First-principles data

Formula & Symmetry & Case & Functional & Remark & Result \\
\hline
hexagonal AuRhSe$_{2}$ & #194 & - & N12 & - & enthalpy of formation -0.2 eV/atom \\
trigonal Ge$_{4}$Sn$_{2}$S$_{3}$Te$_{3}$ & #156 & - & PET-OMAD-S (machine-learned potential) & - & lowest zone-centre optic mode frequency (negative when imaginary) -56.76 cm-1 \\
monoclinic ordered Ni$_{3}$Te$_{0.5}$Se$_{3.5}$ & #8 & - & r2SCAN+rVV10 & - & average nearest-neighbor distance at the 6-coordinate Ni site 2.386 Å \\
Ta2FeCo2 & Immm & - & EAM (force field) & doubtful: it relaxed to a cell whose proportions differ from the given one's by over 8% & volume 14 Å³/atom \\
cubic MgIrLi$_{2}$ & #216 & - & PBEsol & doubtful & mean nearest-neighbor separation 2.667 Å \\
tetragonal Fe$_{2}$Ni$_{9}$Sn & #123 & - & rVV10 & without LO-TO splitting & highest Γ-point phonon frequency 272 cm-1 \\
tetragonal Au$_{3}$AgIn$_{5}$ & #119 & - & LDA & - & average DOS within approximately ±0.2 eV of the Fermi level 0.323 states/eV per atom \\
ordered HgS$_{0.25}$Se$_{0.25}$Te$_{0.5}$ & P1, No. 1 & - & WC & doubtful: it includes the strain energy of another functional's geometry & relative energy vs. I-42m ordering -4.348 meV per atom \\
tetragonal AgCo$_{4}$ & #87 & in the IrCo$_{4}$ lattice & PBEsol & - & average DOS within approximately ±0.2 eV of the Fermi level 0.913 states/eV per atom; spin polarisation in the vicinity of the Fermi level -66.80 %; highest spin moment of any atom 1.590 μ_B; magnetocrystalline anisotropy energy (MAE, easy axis positive) 0.036 meV per atom; uniaxial magnetocrystalline anisotropy constant K$_{u}$ (positive for easy axis) 0.518 MJ/m³; element-resolved orbital moment for the most magnetic element 0.073 μ_B \\
PtHgF6 & R-3 & - & r2SCAN & - & volume 14 Å³/atom \\
orthorhombic Ag$_{3}$TeSe$_{4}$ & #74 & - & PET-OMAD-S (machine-learned potential) & - & volume 22 Å³/atom \\
hexagonal Fe$_{6}$GaSn & #187 & in the Fe$_{6}$GaGe lattice & PBEsol & - & magnetization M 1.5 Bohr magnetons per atom \\
FeCoNi6 & Pmm2 & - & PBEsol & - & volumetric mass density 9.236 g cm⁻³; mean nearest-neighbor separation 2.445 Å; unit-cell parameter a 3.993 Å; unit-cell edge length b 4.927 Å; unit-cell edge length c 4.267 Å; average nearest-neighbor distance at the 12-coordinate Fe site 2.462 Å \\
rhombohedral Ba$_{2}$ZnSO$_{6}$ & #166 & - & PET-MAD-S 1.6 (machine-learned potential) & - & lowest zone-centre optic mode frequency (negative when imaginary) 79.88 cm-1 \\
tetragonal Y$_{4}$RuNi$_{3}$ & #139 & I4/mmm ordered phase, 50% dissimilar pairs & r2SCAN & - & volumetric mass density 6.826 g cm⁻³; mean nearest-neighbor separation 2.915 Å; unit-cell parameter a 4.771 Å; unit-cell edge length c 27.05 Å \\
orthorhombic FePd$_{2}$Se$_{2}$ & #72 & uniaxial strain ∥ [010]: -2.4% & HSE06 & - & average DOS within approximately ±0.2 eV of the Fermi level 0.344 states/eV per atom; spin polarisation in the vicinity of the Fermi level 15.32 %; highest spin moment of any atom 2.816 μ_B \\